Calculated properties

rev-vdW-DF2//r2SCAN+rVV10 run on SiO2(101) (α-cristobalite, 4.9 single silanols/nm²), reaction O-Zr(C5H5)(OH)2* + H2O → O-Zr(OH)3* + CpH (co-reactant's ligand exchange; following O-H* + ZrCp(NMe2)3 → O-Zr(C5H5)(NMe2)2* + HNMe2 and then O-Zr(C5H5)(NMe2)2* + H2O → O-Zr(C5H5)(NMe2)(OH)* + HNMe2 and then O-Zr(C5H5)(NMe2)(OH)* + H2O → O-Zr(C5H5)(OH)2* + HNMe2; the grafted Zr is bonded to one O of the surface), 1.63 nm² cell (remark: r2SCAN+rVV10 missed its lab check on barriers; a higher saddle may lie on the way; a lower path may exist) finished: forward barrier from the adsorbed state = 0.97 eV, TS energy relative to isolated reactants = 0.29 eV, transition-state energy relative to the adsorbed products = 0.51 eV, effective barrier with desorption included (largest climb from any state to a later one along the reaction path) = 0.97 eV
r2SCAN+rVV10 run on Al(111) clean surface, reaction CoCp2 → Co(C5H5)* + C5H5* (dissociative adsorption), 1.10 nm² cell (remark: this method missed its lab check on barriers; a higher saddle may lie on the way; the saddle covers only a later part of the step) finished: E_a (relative to the adsorbed state) = 0.98 eV, E_TS relative to separated reactants = 0.24 eV
ωB97M-V//r2SCAN+rVV10 run on hydroxylated wurtzite ZnO(0001) with 5.6×10¹⁴ cm⁻² bridging OH groups, reaction O-SnMe3* + H2O → O-SnMe2(OH)* + CH4 (co-reactant's ligand exchange; following O-H* + SnMe4 → O-SnMe3* + CH4; the grafted Sn is bonded to one O of the surface), 1.08 nm² cell (remark: r2SCAN+rVV10 missed its lab check on barriers; a higher saddle may lie on the way; the barrier may be largely the molecule's release from another site; the polar slab has an unscreened field; the saddle covers only a later part of the step) finished: E_a (relative to the adsorbed state) = 1.37 eV, E_TS relative to separated reactants = 0.27 eV
RPBE//r2SCAN+rVV10 run on (2×1) Si0.5Ge0.5(100) with one hydrogen atom chemisorbed on each atom of the surface dimers, etch step (*Ge)(*Si)(*SiH)GeH + HF(g) → (*Ge)(*SiH)GeHF + *SiH (HF breaking the Ge-Si back bond), at the Ge that starts bonded to H at 1.54, Si at 2.40, Si at 2.46 and Ge at 2.44 Å, whose 2.40 Å bond breaks, 1.22 nm² cell (remark: r2SCAN+rVV10 missed its lab check on barriers; one random arrangement of the alloy) finished: forward barrier from the adsorbed state = 1.78 eV, TS energy relative to isolated reactants = 1.82 eV, backward activation energy E_a,b = 1.30 eV, overall forward barrier (maximum energy rise between any two states in reaction order) = 1.82 eV
HSE06-D3(BJ)//r2SCAN+rVV10 with a ωB97M-V cluster correction run on H-covered (11-20) surface of 4H-SiC, reaction Cl(g) + H* → HCl(g) (abstraction by a radical) at a surface Si atom, 1.07 nm² cell (remark: r2SCAN+rVV10 missed its lab check on barriers; a barrierless path may exist; a lower path may exist; other bonds change too) finished: barrier height with respect to the start of the path = 0.64 eV, E_TS relative to separated reactants = -0.16 eV, barrier for the back reaction of the adsorbed products = 0.59 eV, overall reaction barrier, maximum energy rise from any state to a subsequent state, including product desorption = 0.64 eV
rev-vdW-DF2//r2SCAN+rVV10 run on β-Si3N4(0001) with 6.0 Si-H and 6.0 NH per nm², etch step (*N)2(*NH)SiH + H2O(g) → (*N)2SiH(OH)···*NH2 (H2O adding across the Si-N back bond (to *NH)), 1.50 nm² cell (remark: r2SCAN+rVV10 missed its lab check on barriers) finished: forward barrier from the adsorbed state = 1.48 eV, TS energy relative to isolated reactants = 1.11 eV, backward activation energy E_a,b = 0.56 eV, overall forward barrier (maximum energy rise between any two states in reaction order) = 1.48 eV
rev-vdW-DF2 on r2SCAN+rVV10 geometries run on amorphous GeS2, reaction Ge-S + HBr → Ge-Br + H-S of one molecule with one Ge-S bond, at one 2.35 Å bond picked for a low transition state, with the attacked Ge bonded to 2 S, and the leaving S to 2 Ge at an angle of 83° to the bond (remark: barely checked against measurements; a learned potential made the glass; probably about 0.2 eV too low, to judge by coupled cluster on molecules; next to no barrier is left with zero-point energy) finished: ΔE‡ relative to the molecule's lowest minimum beside the bond = 0.03 eV
r2SCAN+rVV10 run on Ta(110) with 0.8×10¹⁴ Br/cm² on its terrace, etch step *TaBr + *Br → TaBr2(g) (the Ta is an adatom, and takes Br from the terrace), 1.23 nm² cell (remark: not checked against measurements) finished: barrier height = 0.69 eV, E_TS − E_products(ads) = 0.35 eV
rev-vdW-DF2//r2SCAN+rVV10 run on amorphous Si2N2O with 1.7 NH2, 3.4 OH and 3.4 NH per nm², etch step (*N)(*O)2Si(NH2) + HCl(g) → (*N)(*O)SiCl(NH2) + *OH (HCl breaking the Si-O back bond), at the Si that starts bonded to O at 1.63, O at 1.64, N at 1.71 and N at 1.72 Å, whose 1.63 Å bond breaks, 1.18 nm² cell (remark: r2SCAN+rVV10 missed its lab check on barriers; a higher saddle may lie on the way; a proton is already shared or passed in the adsorbed state; its edge-sharing tetrahedra may be unusually reactive; one patch of a glass that a learned potential made; one site of one small amorphous model; the saddle covers only a later part of the step; the surface is metastable, as it has a lower form) finished: forward barrier from the adsorbed state = 1.18 eV
r2SCAN on r2SCAN+rVV10 geometries run on TiSi2O6 in the amorphous state, reaction Ti-O + NH3 → Ti-NH2 + H-O of one molecule with one Ti-O bond, at one 1.93 Å bond picked as typical, with the attacked Ti bonded to 5 O, and the leaving O to 3 Ti at angles of 92° and 128° to the bond (remark: barely checked against measurements; a learned potential made the glass; other bonds change too; probably about 0.2 eV too low, to judge by coupled cluster on molecules; the search is unsure in glasses with a metal; includes the molecule's move from another atom, where it may react more easily) finished: ΔE‡ relative to the molecule's lowest minimum beside the bond = 2.18 eV
HSE06-D3(BJ)//r2SCAN+rVV10 with a CCSD(T) cluster correction run on (2×1) dimer reconstruction of silicon (100) bearing one chemisorbed hydrogen atom on each dimer atom, reaction Si-H* + BCl3 → Si-Cl* + BHCl2 (ligand's swap with surface hydrogen), 1.18 nm² cell (remark: not checked against measurements) finished: forward barrier from the adsorbed state = 0.74 eV, TS energy relative to isolated reactants = 0.41 eV, transition-state energy relative to the adsorbed products = 0.81 eV, effective barrier with desorption included (largest climb from any state to a later one along the reaction path) = 0.74 eV
r2SCAN on r2SCAN+rVV10 geometries run on Ta2O5 in the amorphous state, reaction Ta-O + H2S → Ta-SH + H-O of one molecule with one Ta-O bond, at the bond with the lowest transition state found (remark: barely checked against measurements; a learned potential made the glass; probably about 0.2 eV too low, to judge by coupled cluster on molecules; the search is unsure in glasses with a metal; not counting bonds whose product is barely a minimum; the attacked bond doesn't fully break; a higher saddle may lie on the way; includes the molecule's move from another atom, where it may react more easily) finished: ΔE‡ relative to the molecule's lowest minimum beside the bond = 0.76 eV
RPBE//r2SCAN+rVV10 run on otherwise bare GaAs(110), reaction PHC(CH3)3* → PH* + H* + CH2C(CH3)2(g) (β-hydride elimination; the group's β H atom goes to a surface As atom that is three or more bonds from its site) at two bonded surface atoms (Ga-PHC(CH3)3 and As-H), 1.35 nm² cell (remark: not checked against measurements; a higher saddle may lie on the way) finished: reaction barrier, largest energy increase from a minimum to a saddle = 2.56 eV, activation energy of the reverse reaction starting from an intermediate = 1.28 eV
rev-vdW-DF2//r2SCAN+rVV10 run on (01-12)-oriented InF3 surface, ligand transfer F* + GaCl3 → Cl* + GaFCl2, which hands Cl to a top In atom (originally bonded to 6 F), 1.17 nm² cell (remark: r2SCAN+rVV10 missed its lab check on barriers; a higher saddle may lie on the way) finished: activation energy E_a, referenced to the adsorbed state = 0.76 eV, transition state energy with respect to the separated reactants = -0.72 eV, E_TS − E_products(ads) = 0.09 eV
RPBE//r2SCAN+rVV10 run on hydroxylated hexagonal La2O3(0001), with 10.0 OH per nm², reaction O-H* + SiH3(NiPr2) → O-SiH3* + HNiPr2 (first ligand exchange), 1.20 nm² cell (remark: r2SCAN+rVV10 missed its lab check on barriers; a higher saddle may lie on the way) finished: E_a (relative to the adsorbed state) = 0.63 eV, E_TS relative to separated reactants = 0.93 eV, barrier for the back reaction of the adsorbed products = 1.33 eV, overall reaction barrier, maximum energy rise from any state to a subsequent state, including product desorption = 0.93 eV
HSE06-D3(BJ)//r2SCAN+rVV10 run on clean InP(110), etch step *InF + HF(g) → *InF-F + H (on 1 P), where F is shared with In (HF splitting its H-F bond; once the site has reacted with 1 HF), 1.47 nm² cell (remark: not checked against measurements; a barrierless path may exist; a higher saddle may lie on the way; a lower path may exist) finished: activation energy E_a, referenced to the adsorbed state = 0.79 eV, transition state energy with respect to the separated reactants = -0.27 eV, activation energy of the reverse reaction, measured from an intermediate = 0.44 eV
PBE0-D3(BJ) on r2SCAN+rVV10 geometries run on ZnSnO3 in the amorphous state, reaction Sn-O + NH3 → Sn-NH2 + H-O of one molecule with one Sn-O bond, at one 2.03 Å bond picked as typical, with the attacked Sn bonded to 6 O, and the leaving O to 1 Zn and 2 Sn at angles of 106° and 128° to the bond (remark: barely checked against measurements; a learned potential made the glass; other bonds change too; probably about 0.2 eV too low, to judge by coupled cluster on molecules; the search is unsure in glasses with a metal; includes the molecule's move from another atom, where it may react more easily; a higher saddle may lie on the way) finished: ΔE‡ relative to the molecule's lowest minimum beside the bond = 1.32 eV
PBE0-D3(BJ) on r2SCAN+rVV10 geometries run on Y2Si2O7 in the amorphous state, reaction Si-O + HF → Si-F + H-O of one molecule with one Si-O bond, at one 1.64 Å bond picked as typical, with the attacked Si bonded to 4 O, and the leaving O to 2 Si at an angle of 134° to the bond (remark: barely checked against measurements; a learned potential made the glass; other bonds change too; probably about 0.2 eV too low, to judge by coupled cluster on molecules; the search is unsure in glasses with a metal; includes the molecule's move from another atom, where it may react more easily; leaves out any barrier to the bond's final parting) finished: ΔE‡ relative to the molecule's lowest minimum beside the bond = 0.22 eV
HSE06-D3(BJ)//r2SCAN+rVV10 run on otherwise H-covered 3C-SiC(001)-2×1, reaction CH3Cl(g) → CH3* + Cl* (dissociative adsorption) at the two atoms of one dimer (bare Si and bare Si), 1.52 nm² cell (remark: r2SCAN+rVV10 missed its lab check on barriers) finished: E_a (relative to the adsorbed state) = 0.65 eV, E_TS relative to separated reactants = -0.20 eV, ΔE‡_rev = 4.60 eV
rev-vdW-DF2//r2SCAN+rVV10 run on Ge(111) with one H on each top Ge atom, etch step (*Ge)3GeBr + H2O(g) → (*Ge)2GeBr(OH) + *GeH (H2O breaking the Ge-Ge back bond), 1.25 nm² cell (remark: r2SCAN+rVV10 missed its lab check on barriers) finished: activation energy E_a, referenced to the adsorbed state = 2.22 eV, transition state energy with respect to the separated reactants = 2.03 eV, activation barrier in the reverse direction = 1.13 eV
RPBE//r2SCAN+rVV10 run on fluorinated (110) facet of rutile-phase TiO2 bearing 5.2 terminally bonded and 5.2 bridge-bonded fluorine atoms per nm², etch step *TiF + *O + HF(g) + H2O(g) → *TiF-F + *O-H + H2O(g) (HF splitting its H-F bond over TiF and O, with H2O as the proton's relay), 1.15 nm² cell (remark: not checked against measurements; a higher saddle may lie on the way; sensitive to the slab's thickness; the saddle covers only a later part of the step; the surface is metastable, as it has a lower form) finished: activation energy E_a, referenced to the adsorbed state = 1.07 eV, transition state energy with respect to the separated reactants = 0.88 eV
RPBE//r2SCAN+rVV10 run on Re(0001) clean surface, reaction N2H4 → NHNH2* + H* (dissociative adsorption), 1.05 nm² cell (remark: r2SCAN+rVV10 missed its lab check on barriers) finished: E_a (relative to the adsorbed state) = 0.86 eV, E_TS relative to separated reactants = 0.16 eV, ΔE‡_rev = 1.76 eV
rev-vdW-DF2//r2SCAN+rVV10 run on W(110) clean surface, reaction Co(C5H5)(CO)* → Co(C5H5)* + CO* (further dissociation; following CoCp(CO)2 → Co(C5H5)(CO)* + CO*; the grafted Co is bonded to four W of the surface), 1.13 nm² cell (remark: not checked against measurements; its electronic state is in doubt) finished: forward activation energy = 0.46 eV
r2SCAN+rVV10 run on −3.0% in-plane-strained GaN(0001) surface covered with H apart from the reacting site, reaction NH3(g) + CH3* → NH2* + CH4(g) (exchange with a surface group; the molecule's H atom bonds to the surface group's C atom, and the rest of the molecule stays on the surface) at a surface Ga atom, H on three top atoms in four, a neighbouring Ga bears H, 0.99 nm² cell (remark: not checked against measurements) finished: E_a (relative to the adsorbed state) = 1.51 eV, E_TS relative to separated reactants = -0.47 eV, barrier for the back reaction of the adsorbed products = 0.19 eV